DFT results

Calculations on boron monophosphide (F-43m) (sheared along [11-2] on (111), cell otherwise free to relax) with r2SCAN yield a distance between the B-P neighbours that the load stretches most (at 38.5% shear strain) of 2.081 Å, a distance between the B-P neighbours that the load stretches most (at 42% shear strain) of 2.106 Å, a distance between the B-P neighbours that the load stretches most (at 45.5% shear strain) of 2.180 Å, a distance between the B-P neighbours that the load stretches most (at 46.4% shear strain) of 2.229 Å and a distance between the B-P neighbours that the load stretches most (at 47.2% shear strain) of 2.311 Å.
With r2SCAN, we obtain for ordered B-for-In substitution (1 per 8 In sites) in indium monophosphide (F-43m) (neutral In7BP8 supercell, space group F-43m, uniaxial tension along [111], all other stress components relaxed) a distance between the B-P neighbours that the load stretches most (at 0% tensile strain) of 2.149 Å, a distance between the B-P neighbours that the load stretches most (at 1% tensile strain) of 2.171 Å, a distance between the B-P neighbours that the load stretches most (at 2.5% tensile strain) of 2.219 Å, a distance between the B-P neighbours that the load stretches most (at 3.8% tensile strain) of 2.278 Å, a distance between the B-P neighbours that the load stretches most (at 4.4% tensile strain) of 2.326 Å and a distance between the B-P neighbours that the load stretches most (at 5% tensile strain) of 2.414 Å.